BLYP run on TiRuIr2O8 in Imm2 finished: ΔEf = -1.64 eV per atom
LDA+U run on NaNpCO5 in Pmn21, neutral O vacancy (site 4 of 4), 32-atom cell finished: total spin magnetic moment of the cell = 8 μB, maximum atom-resolved spin moment = 1.538 μB
TM run on Ir3Ni (110) surface in Pmmm, 8.7 Å thick film finished: near-Fermi-level density of states (DOS, window half-width ≈ 0.2 eV) = 1.272 states/eV per atom
r2SCAN run on Pd2In3 in P-3m1, Cd dopant on an In site (Cd(In)) (6-fold site), 1 in every 18 substituted finished: a = 4.562 Å, unit-cell parameter c = 5.539 Å, average distance from the dopant site to its 6 nearest neighbors = 2.788 Å, per-atom volume change ΔV/V0 = -0.014 %
PBEsol run on Ti2Zr2MoC5 in R3m, neutral Ti antisite on the Zr site (Ti(Zr)) (site 1 of 2), 40-atom cell, μi = μi(pure element) finished: E_form = 0.05 eV
r2SCAN run on Mg4La2PtAg in Amm2 finished: near-Fermi-level density of states (DOS, window half-width ≈ 0.4 eV) = 0.569 states/eV per atom
r2SCAN run on Zr4PdAg in P4/mmm finished: ΔEf = -0.31 eV per atom
PBEsol run on HgZn5Te6 in R3, neutral Zn antisite on the Te site (Zn(Te)) (site 2 of 4), periodic cell with 24 atoms (remark: doubtful: the moment doesn't fit the electron count, so bands are partly filled on this k-mesh) finished: calculated width of the largest electronic gap close to EF = 0.283 eV, calculated HOMO-LUMO gap = 0.000 eV